Ru<sub>2</sub>YGeSi (#107); HSE06; Voigt–Reuss–Hill shear modulus 83.32 GPa; VRH-averaged elastic modulus E 212.1 GPa; elastic tensor component C<sub>11</sub> 285.5 GPa; elastic tensor component C<sub>12</sub> 111.9 GPa; elastic tensor component C<sub>13</sub> 95.24 GPa; elastic tensor component C<sub>33</sub> 234.5 GPa
Ti3Pt2PdCu2Al (Amm2); SevenNet-l3i5 (machine-learned potential); Voigt–Reuss–Hill shear modulus 32.39 GPa; VRH-averaged elastic modulus E 90.41 GPa; VRH Poisson's ratio 0.396; longitudinal wave velocity of the polycrystalline aggregate 4.370 km s⁻¹; polycrystalline shear wave velocity 1.815 km s⁻¹; Debye temperature Θ<sub>D</sub> from the average sound velocity 248.4 K
Al<sub>6</sub>AsN<sub>5</sub> (#157); r2SCAN; Voigt–Reuss–Hill shear modulus 105.2 GPa; VRH-averaged elastic modulus E 263.1 GPa; ω<sub>max</sub>(Γ) of the simulation cell 730.7 cm-1; formation energy referenced to the P63mc phases of AlN and AlAs 180.6 meV per atom; VRH Poisson's ratio 0.250; longitudinal wave velocity of the polycrystalline aggregate 9.402 km s⁻¹
Nb<sub>4</sub>CN<sub>2</sub> (#119); PET-MAD-S 1.6 (machine-learned potential); Voigt–Reuss–Hill shear modulus 99.38 GPa; VRH-averaged elastic modulus E 261.7 GPa; elastic tensor component C<sub>11</sub> 480.7 GPa; elastic tensor component C<sub>12</sub> 118.5 GPa; elastic tensor component C<sub>13</sub> 135.9 GPa; elastic tensor component C<sub>33</sub> 403.5 GPa
ordered Hf<sub>0.5</sub>Ti<sub>0.5</sub>Li (#99); MACE-MPA-0 (machine-learned potential); Voigt–Reuss–Hill shear modulus 18.63 GPa; VRH-averaged elastic modulus E 48.19 GPa; elastic tensor component C<sub>11</sub> 118.5 GPa; elastic tensor component C<sub>12</sub> -0.38 GPa; elastic tensor component C<sub>13</sub> 24.70 GPa; elastic tensor component C<sub>33</sub> 41.10 GPa
Y<sub>2</sub>OH<sub>4</sub> (#166); MACE-MPA-0 (machine-learned potential); Voigt–Reuss–Hill shear modulus 65.72 GPa; VRH-averaged elastic modulus E 164.0 GPa; elastic tensor component C<sub>11</sub> 223.6 GPa; elastic tensor component C<sub>12</sub> 87.02 GPa; elastic tensor component C<sub>13</sub> 39.78 GPa; elastic tensor component C<sub>33</sub> 203.9 GPa
Zn<sub>3</sub>FeTe<sub>4</sub> (#111); PET-OMat-S (machine-learned potential); Voigt–Reuss–Hill shear modulus 21.86 GPa; VRH-averaged elastic modulus E 56.44 GPa; ω<sub>max</sub>(Γ) of the simulation cell 207.7 cm-1; VRH Poisson's ratio 0.291; longitudinal wave velocity of the polycrystalline aggregate 3.708 km s⁻¹; polycrystalline shear wave velocity 2.014 km s⁻¹
SnZn<sub>2</sub>AuCa (#107); PET-MAD-S 1.6 (machine-learned potential); Voigt–Reuss–Hill shear modulus 16.92 GPa; VRH-averaged elastic modulus E 46.52 GPa; elastic tensor component C<sub>11</sub> 67.68 GPa; elastic tensor component C<sub>12</sub> 51.58 GPa; elastic tensor component C<sub>13</sub> 60.16 GPa; elastic tensor component C<sub>33</sub> 99.39 GPa
Cs2AgRhH6 (P-3m1); WC; Voigt–Reuss–Hill shear modulus 9.49 GPa; VRH-averaged elastic modulus E 25.01 GPa; elastic tensor component C<sub>11</sub> 32.94 GPa; elastic tensor component C<sub>12</sub> 14.04 GPa; elastic tensor component C<sub>13</sub> 2.11 GPa
CuAu3I4 (P-43m); PBEsol; Voigt–Reuss–Hill shear modulus 8.34 GPa; VRH-averaged elastic modulus E 23.62 GPa; ω<sub>max</sub>(Γ) of the simulation cell 141.4 cm-1; formation energy referenced to the F-43m phases of CuI and AuI 4.833 meV per atom; VRH Poisson's ratio 0.415; longitudinal wave velocity of the polycrystalline aggregate 2.712 km s⁻¹
Cd5ZnS5Se (P3m1); Stillinger-Weber (force field); Voigt–Reuss–Hill shear modulus 40.54 GPa; VRH-averaged elastic modulus E 100.3 GPa; elastic tensor component C<sub>11</sub> 120.0 GPa; elastic tensor component C<sub>12</sub> 37.10 GPa; elastic tensor component C<sub>13</sub> 33.11 GPa; elastic tensor component C<sub>33</sub> 124.7 GPa
Mg<sub>2</sub>V<sub>2</sub>O<sub>7</sub> (magnesium pyrovanadate) (#12); PET-MAD-S 1.6 (machine-learned potential); Voigt–Reuss–Hill shear modulus 41.43 GPa; VRH-averaged elastic modulus E 110.2 GPa; VRH Poisson's ratio 0.330; longitudinal wave velocity of the polycrystalline aggregate 7.058 km s⁻¹; polycrystalline shear wave velocity 3.557 km s⁻¹; Debye temperature Θ<sub>D</sub> from the average sound velocity 517.2 K
ordered Pb<sub>2</sub>CdSe<sub>1.5</sub>S<sub>0.5</sub>Te (#8); PBEsol; Voigt–Reuss–Hill shear modulus 21.44 GPa; VRH-averaged elastic modulus E 57.00 GPa; ω<sub>max</sub>(Γ) of the simulation cell 179.6 cm-1; formation energy referenced to the P3m1 phases of Pb<sub>2</sub>CdSe<sub>2</sub>Te and Pb<sub>2</sub>CdS<sub>2</sub>Te 3.913 meV per atom; VRH Poisson's ratio 0.330; longitudinal wave velocity of the polycrystalline aggregate 3.251 km s⁻¹
Ba<sub>2</sub>SrNBi (#123); AM05; Voigt–Reuss–Hill shear modulus 29.00 GPa; VRH-averaged elastic modulus E 69.96 GPa; elastic tensor component C<sub>11</sub> 74.95 GPa; elastic tensor component C<sub>12</sub> 20.44 GPa; elastic tensor component C<sub>13</sub> 20.87 GPa; elastic tensor component C<sub>33</sub> 83.63 GPa
In<sub>2</sub>Ti<sub>6</sub>P (#189); PET-OMat-S (machine-learned potential); Voigt–Reuss–Hill shear modulus 43.88 GPa; VRH-averaged elastic modulus E 115.9 GPa; elastic tensor component C<sub>11</sub> 167.7 GPa; elastic tensor component C<sub>12</sub> 68.89 GPa; elastic tensor component C<sub>13</sub> 93.68 GPa; elastic tensor component C<sub>33</sub> 122.9 GPa
ordered MgSn<sub>0.5</sub>Ge<sub>0.5</sub>O<sub>3</sub> (#146); PET-OMAD-S (machine-learned potential); Voigt–Reuss–Hill shear modulus 87.84 GPa; VRH-averaged elastic modulus E 222.2 GPa; ω<sub>max</sub>(Γ) of the simulation cell 646.7 cm-1; formation energy referenced to the R-3 phases of MgGeO<sub>3</sub> and MgSnO<sub>3</sub> 10.52 meV per atom; VRH Poisson's ratio 0.265; longitudinal wave velocity of the polycrystalline aggregate 7.202 km s⁻¹
SnIn<sub>2</sub>Se (#122); PBEsol; Voigt–Reuss–Hill shear modulus 15.64 GPa; VRH-averaged elastic modulus E 41.45 GPa; elastic tensor component C<sub>11</sub> 51.08 GPa; elastic tensor component C<sub>12</sub> 34.16 GPa; elastic tensor component C<sub>13</sub> 32.69 GPa; elastic tensor component C<sub>33</sub> 54.76 GPa
ordered Ba<sub>0.5</sub>Sr<sub>0.5</sub>WO<sub>4</sub> (#82); PET-OMAD-S (machine-learned potential); Voigt–Reuss–Hill shear modulus 27.08 GPa; VRH-averaged elastic modulus E 71.25 GPa; ω<sub>max</sub>(Γ) of the simulation cell 910.4 cm-1; formation energy referenced to the I41/a phases of BaWO<sub>4</sub> and SrWO<sub>4</sub> 8.919 meV per atom; VRH Poisson's ratio 0.316; longitudinal wave velocity of the polycrystalline aggregate 3.952 km s⁻¹
Cu<sub>2</sub>LiSi (#225); PET-OMAD-S (machine-learned potential); Voigt–Reuss–Hill shear modulus 49.90 GPa; VRH-averaged elastic modulus E 129.8 GPa; elastic tensor component C<sub>11</sub> 132.4 GPa; elastic tensor component C<sub>12</sub> 96.30 GPa; elastic tensor component C<sub>44</sub> 95.74 GPa; VRH Poisson's ratio 0.300
Au<sub>4</sub>Pt<sub>4</sub>Rh (#139); PET-OMat-S (machine-learned potential); Voigt–Reuss–Hill shear modulus 41.84 GPa; VRH-averaged elastic modulus E 116.9 GPa; elastic tensor component C<sub>11</sub> 253.5 GPa; elastic tensor component C<sub>12</sub> 138.0 GPa; elastic tensor component C<sub>13</sub> 173.1 GPa; elastic tensor component C<sub>33</sub> 222.4 GPa
Al<sub>4</sub>NiRh<sub>3</sub> (#123); MACE-MPA-0 (machine-learned potential); Voigt–Reuss–Hill shear modulus 94.68 GPa; VRH-averaged elastic modulus E 244.0 GPa; elastic tensor component C<sub>11</sub> 293.7 GPa; elastic tensor component C<sub>12</sub> 140.8 GPa; elastic tensor component C<sub>13</sub> 144.1 GPa; elastic tensor component C<sub>33</sub> 285.1 GPa
CoFe<sub>3</sub>MnSc (#160); MACE-MPA-0 (machine-learned potential); Voigt–Reuss–Hill shear modulus 60.92 GPa; VRH-averaged elastic modulus E 157.3 GPa; ω<sub>max</sub>(Γ) of the simulation cell 287.8 cm-1; formation energy referenced to the F-43m phases of ScMnFe<sub>4</sub> and ScMnCo<sub>4</sub> -1.340 meV per atom; VRH Poisson's ratio 0.291; longitudinal wave velocity of the polycrystalline aggregate 5.551 km s⁻¹
BaSb (#187); PET-OMAD-S (machine-learned potential); Voigt–Reuss–Hill shear modulus 13.69 GPa; VRH-averaged elastic modulus E 35.42 GPa; elastic tensor component C<sub>11</sub> 47.29 GPa; elastic tensor component C<sub>12</sub> 28.35 GPa; elastic tensor component C<sub>13</sub> 14.58 GPa; elastic tensor component C<sub>33</sub> 48.90 GPa
VPt (P4/mmm); PET-OMAD-S (machine-learned potential); Voigt–Reuss–Hill shear modulus 155.5 GPa; VRH-averaged elastic modulus E 387.5 GPa; elastic tensor component C<sub>11</sub> 533.3 GPa; elastic tensor component C<sub>12</sub> 79.38 GPa; elastic tensor component C<sub>13</sub> 160.5 GPa; elastic tensor component C<sub>33</sub> 422.6 GPa
Rh<sub>2</sub>Mo (#194); SevenNet-0 (machine-learned potential); Voigt–Reuss–Hill shear modulus 44.14 GPa; VRH-averaged elastic modulus E 125.2 GPa; elastic tensor component C<sub>11</sub> 361.4 GPa; elastic tensor component C<sub>12</sub> 276.2 GPa; elastic tensor component C<sub>13</sub> 158.0 GPa; elastic tensor component C<sub>33</sub> 382.6 GPa
Cu<sub>2</sub>ZnGeTeSe<sub>3</sub> (#8); PET-OMat-S+D3(BJ) (machine-learned potential); Voigt–Reuss–Hill shear modulus 24.85 GPa; VRH-averaged elastic modulus E 65.94 GPa; VRH Poisson's ratio 0.327; longitudinal wave velocity of the polycrystalline aggregate 4.105 km s⁻¹; polycrystalline shear wave velocity 2.083 km s⁻¹; Debye temperature Θ<sub>D</sub> from the average sound velocity 245.1 K
Sc2S3 (R-3c); PBEsol; Voigt–Reuss–Hill shear modulus 33.99 GPa; VRH-averaged elastic modulus E 90.26 GPa; elastic tensor component C<sub>11</sub> 125.9 GPa; elastic tensor component C<sub>12</sub> 69.53 GPa; elastic tensor component C<sub>13</sub> 66.02 GPa
Na4OCl2 (I4/mmm); SevenNet-l3i5 (machine-learned potential); Voigt–Reuss–Hill shear modulus 15.29 GPa; VRH-averaged elastic modulus E 38.54 GPa; elastic tensor component C<sub>11</sub> 53.17 GPa; elastic tensor component C<sub>12</sub> 10.03 GPa; elastic tensor component C<sub>13</sub> 15.38 GPa; elastic tensor component C<sub>33</sub> 53.48 GPa
In<sub>2</sub>Ir<sub>2</sub>B (#71); MACE-MPA-0 (machine-learned potential); Voigt–Reuss–Hill shear modulus 58.39 GPa; VRH-averaged elastic modulus E 155.6 GPa; VRH Poisson's ratio 0.332; longitudinal wave velocity of the polycrystalline aggregate 4.260 km s⁻¹; polycrystalline shear wave velocity 2.135 km s⁻¹; Debye temperature Θ<sub>D</sub> from the average sound velocity 281.8 K
Al<sub>3</sub>RuNb<sub>2</sub> (#166); PET-OMAD-S (machine-learned potential); Voigt–Reuss–Hill shear modulus 86.69 GPa; VRH-averaged elastic modulus E 220.6 GPa; elastic tensor component C<sub>11</sub> 266.4 GPa; elastic tensor component C<sub>12</sub> 94.26 GPa; elastic tensor component C<sub>13</sub> 117.5 GPa; elastic tensor component C<sub>33</sub> 262.9 GPa
CuY<sub>2</sub>Ca (#123); SevenNet-0 (machine-learned potential); Voigt–Reuss–Hill shear modulus 11.68 GPa; VRH-averaged elastic modulus E 31.87 GPa; elastic tensor component C<sub>11</sub> 63.50 GPa; elastic tensor component C<sub>12</sub> 25.81 GPa; elastic tensor component C<sub>13</sub> 30.04 GPa; elastic tensor component C<sub>33</sub> 54.01 GPa
Ga<sub>2</sub>Al<sub>2</sub>AsBi<sub>3</sub> (#156); PET-OMat-S (machine-learned potential); Voigt–Reuss–Hill shear modulus 22.37 GPa; VRH-averaged elastic modulus E 56.44 GPa; elastic tensor component C<sub>11</sub> 71.14 GPa; elastic tensor component C<sub>12</sub> 29.03 GPa; elastic tensor component C<sub>13</sub> 17.02 GPa; elastic tensor component C<sub>33</sub> 86.40 GPa